Calculated properties

spinel GeNi2O4 by r2SCAN+U → highest magnetic moment on any atom 1.70 μB, saturation magnetization 0.00 T, energy gain of the FM state over the most stable alternative spin configuration -3 meV per magnetic atom; vs experiment: ordered moment 2.2 μB (cubic, for Ni, 4.2 K)
FPSrZn (#129) by r²SCAN → mass per unit volume 4.64 g/cc, signed distance to the hull of all other phases (positive above) -8 meV/atom, cohesive energy 4.00 eV/atom
Th2GeON (P3m1) by r²SCAN → ΔH_f -2.10 eV/atom
Nb2CoB4 (niobium cobalt boride) (#12) by r²SCAN → mass per unit volume 7.27 g/cc, cohesive energy 6.73 eV/atom, electronic density of states at the Fermi level N(E_F) 0.284 per eV per atom
BaPtIn2 intermetallic (#63) by r²SCAN → calculated band gap E_g 0.00 eV
Li2Mg5Ge2Te8 (P-3m1) by r2SCAN+rVV10 → ΔH_f -0.77 eV/atom
monoclinic Cl6K2Te by r2SCAN+rVV10 → net spin moment 0.00 Bohr magnetons per atom
Hf6ZnSb2 (hafnium zinc antimonide) (#189) by r²SCAN → net spin moment 0.00 Bohr magnetons per atom
AgBGeSe4 (#7) by r2SCAN+rVV10 → mass per unit volume 5.34 g/cc, cohesive energy 3.68 eV/atom
Na6CdTe4 (P63mc) by r2SCAN+rVV10 → lowest optical phonon frequency at Γ 31 cm^-1, highest Γ-point phonon frequency including LO–TO splitting 218 cm^-1, average polar-mode frequency ⟨ω⟩ 112 cm^-1
Li2AgIn intermetallic (#216) by r²SCAN → r2SCAN logarithmically averaged phonon energy ħω_log 12.1 meV, clean-limit London penetration depth (r2SCAN) 31 nm, clean-limit coherence length (r2SCAN) 4668 nm, λ⟨ω²⟩ (r2SCAN) 173 meV²
RbN3 (rubidium nitride) (#71) by r2SCAN+rVV10 → calculated band gap E_g 4.51 eV
ThIrSi (thorium iridium silicide) (#194) by r²SCAN → V/N 20.8 Å3/atom
Ni7Ga5 intermetallic (#71) by r²SCAN → bulk modulus K 181 GPa
BIn4N3Ti8 (#164) by r2SCAN+rVV10 → ΔH_f -1.05 eV/atom
Sr2SiP4 (I-42d) by r²SCAN → V/N 23.9 Å3/atom
InS2Tl-II by r2SCAN+rVV10, averaged at 300 K → ⟨m_h*⟩ 0.38 m₀
NaNbMoO6 (R3) by r²SCAN → signed distance to the hull of all other phases (positive above) 50 meV/atom
V2O5 (Pmc21) by G0W0@r2SCAN → minimum vertical band gap from one-shot GW with spin-orbit coupling 3.46 eV, calculated ΔE_g (direct minus fundamental, SOC-corrected G0W0) 0.34 eV
CsHNb2O6 (#9) by at 0 K, r2SCAN → largest linear electro-optic coefficient at constant strain 28.55 pm/V, clamped n³r along the optimal direction 241.8 pm/V, maximum ratio of clamped n³r to the dielectric constant in the field direction 8.72 pm/V
Ca4Bi2O (I4/mmm) by r2SCAN+rVV10 → ΔH_f -1.76 eV/atom
K2O2 (potassium oxide) (#189) by r²SCAN → low-frequency dielectric constant 6.2
NaLi2Br3 (sodium lithium bromide) (#36) by GGA-PBEsol → ΔH_f -1.52 eV/atom
Na4Ba2O (sodium barium oxide) (#164) by r2SCAN+rVV10 → ΔH_f -0.73 eV/atom